First-principles data

Ru2CoNi2Al3 [R3m], (11-20) surface, 4.1 Å film by r2SCAN+rVV10 -> magnetic moment per atom 0.48 μB/atom